compound & symmetry & functional & cell volume per atom [Å3/atom] \\
\hline
Pd$_2$LaAs$_2$ & P4/mmm, tetragonal & PBE+U & 20 \\